Computed values

free-standing HfO2 slab (parent phase: polar orthorhombic Pca21, orientation: (100), cation layers: 6), polar axis c, with 2 H2O taken up on each face per 25 Å² cell by HSE06 on r2SCAN+rVV10 geometries (remark: the same calculation in r2SCAN+rVV10 missed its lab check) -> γ_surf (mean of both faces, relative to the crystal and free H2O at 0 K) 0.0 J m-2, E_ads per H2O on the clean slab (negative if exothermic) -1.187 eV
a free-standing (010) film of 8 cation layers cut from non-polar orthorhombic (Pbcn) Hf0.5Zr0.5O2, indexed on a 4.9 × 5.7 × 5.2 Å cell, Hf and Zr in alternate planes, bare by PBEsol on r2SCAN+rVV10 geometries (remark: not checked against measurements) -> γ_surf (mean of both faces) 1.3 J m-2, E − E(bulk monoclinic P21/c) 412.6 meV per cation, energy of the parent bulk crystal relative to the bulk monoclinic (P21/c) phase 146.2 meV per cation, abs. face-to-face vacuum-level offset 0.44 eV
substrate-free ZrO2 film 6 cation layers thick, cut parallel to the (001) plane of the tetragonal P42/nmc crystal, indexed on a 3.6 × 3.6 × 5.2 Å cell, with 1 × (O added as a peroxide) on each face per 26 Å² cell by r2SCAN on r2SCAN+rVV10 geometries (remark: not checked against measurements) -> γ_surf (mean of both faces, relative to the crystal and free O2 at 0 K) 1.4 J m-2, formation energy relative to monoclinic P21/c bulk and gas-phase O2 at 0 K 461.0 meV per cation, energy of the parent bulk crystal relative to the bulk monoclinic (P21/c) phase 79.8 meV per cation, oxygen adsorption energy E_ads per adatom in the peroxo configuration, with respect to the clean film and O2 (exothermic if negative) 0.054 eV, abs. face-to-face vacuum-level offset 0.00 eV